Computed values

[r2SCAN meta-GGA] Li3AuSe2 (space group Ibam): formation energy from the elements = -1.1 eV atom⁻¹
[r2SCAN meta-GGA] Ni8RuTe8 (space group Fm-3m): formation energy from the elements = -0.2 eV atom⁻¹
[r2SCAN meta-GGA] monoclinic Mo2GaC (space group C2/m, monoclinic): formation energy from the elements = -0.1 eV atom⁻¹
[r2SCAN meta-GGA] tetragonal Sr2GaAl7 (space group P-4m2, tetragonal): formation energy from the elements = -0.3 eV atom⁻¹
[r2SCAN meta-GGA] Zr2MoPt (space group P4/mmm): formation energy from the elements = -0.6 eV atom⁻¹
[r²SCAN+U] rhombohedral Tl2AgCo3F12 (space group R-3m, rhombohedral): formation energy from the elements = -2.0 eV atom⁻¹
[r2SCAN meta-GGA] orthorhombic RbSr2SbO5 (space group Immm, orthorhombic): formation energy from the elements = -2.4 eV atom⁻¹
[r²SCAN+U+rVV10] RbBiCrI6 (space group C2): formation energy from the elements = -0.8 eV atom⁻¹
[r2SCAN meta-GGA] orthorhombic Sc2Ni3Ge5 (space group Cmc21, orthorhombic): formation energy from the elements = -0.5 eV atom⁻¹
[r2SCAN meta-GGA] Ba8PtP2 (space group C2/m): formation energy from the elements = -0.7 eV atom⁻¹
[r2SCAN meta-GGA] Ca2Rh3Ir (space group P63/mmc): formation energy from the elements = -0.5 eV atom⁻¹
[r²SCAN+rVV10] monoclinic KInHfTe3 (space group P21/m, monoclinic): formation energy from the elements = -0.9 eV atom⁻¹
[r2SCAN meta-GGA] cubic LaMgAuSn (space group F-43m, cubic): formation energy from the elements = -0.6 eV atom⁻¹
[r2SCAN meta-GGA] RhPd2Ga3 (space group P4/mmm): formation energy from the elements = -0.6 eV atom⁻¹
[r2SCAN meta-GGA] Th3Al2C2 (space group I4/mmm): formation energy from the elements = -0.5 eV atom⁻¹
[r2SCAN meta-GGA] Mn2Pt4Cu3 (space group C2/m): formation energy from the elements = -0.4 eV atom⁻¹
[r2SCAN meta-GGA] monoclinic Mg2Pd5Au5 (space group C2/m, monoclinic): formation energy from the elements = -0.4 eV atom⁻¹
[r²SCAN+rVV10] YMg2Bi2 (space group P-3m1): formation energy from the elements = -0.5 eV atom⁻¹
[r2SCAN meta-GGA] orthorhombic TaNb2Ru5 (space group Pbam, orthorhombic): formation energy from the elements = -0.3 eV atom⁻¹
[r2SCAN meta-GGA] tetragonal Hf2NbGe (space group P4/mmm, tetragonal): formation energy from the elements = -0.4 eV atom⁻¹
[r²SCAN+rVV10] tetragonal CeAuSb2 (space group P4/nmm, tetragonal): formation energy from the elements = -0.8 eV atom⁻¹
[r2SCAN meta-GGA] monoclinic La3Co2In3 (space group C2/m, monoclinic): formation energy from the elements = -0.4 eV atom⁻¹
[r2SCAN meta-GGA] orthorhombic MgPd2Si (space group Cmcm, orthorhombic): formation energy from the elements = -0.7 eV atom⁻¹
[r²SCAN+U] NiP4O11 (space group P21/c): formation energy from the elements = -2.2 eV atom⁻¹
[r2SCAN meta-GGA] monoclinic Mn2Cu5Au5 (space group C2/m, monoclinic): formation energy from the elements = -0.1 eV atom⁻¹
[r2SCAN meta-GGA] tetragonal TiNbZn (space group P4/nmm, tetragonal): formation energy from the elements = -0.1 eV atom⁻¹
[r2SCAN meta-GGA] orthorhombic CaCuAs2 (space group Cmcm, orthorhombic): formation energy from the elements = -0.6 eV atom⁻¹
[r2SCAN meta-GGA] orthorhombic Y3Zn2Al3 (space group Cmcm, orthorhombic): formation energy from the elements = -0.5 eV atom⁻¹
[r2SCAN meta-GGA] tetragonal Nb6RhPd (space group I4/mmm, tetragonal): formation energy from the elements = -0.2 eV atom⁻¹
[r2SCAN meta-GGA] orthorhombic Sc6Ag5Sn (space group Immm, orthorhombic): formation energy from the elements = -0.3 eV atom⁻¹
[r2SCAN meta-GGA] orthorhombic La2GdMg3Rh2Pt (space group Amm2, orthorhombic): formation energy from the elements = -0.7 eV atom⁻¹
[r2SCAN meta-GGA] monoclinic CsMoO2(NO3)3 (space group C2, monoclinic): formation energy from the elements = -0.9 eV atom⁻¹